Simulation summary

Q: What does BEEF-vdW on rescaled rev-vdW-DF2 geometries give for outward diffusion of F at the Si/Ti-terminated C54-TiSi2(131) surface (axes a < b < c, the most weakly bound atom of an adsorbed layer of 9.5 F atoms/nm² (7 per cell), with the others left on the surface, from its most stable site 2.15 to 4.3 Å deep to that up to 2.15 Å deep) (remark: not checked against measurements; metastable, as a structure with a displaced host atom lies lower; the saddle leads to a state with a displaced host atom; not the effective barrier, as the route passes a lower minimum that would trap the atom)?
A: The transition-state energy relative to the initial state, excluding zero-point energy is 0.81 eV.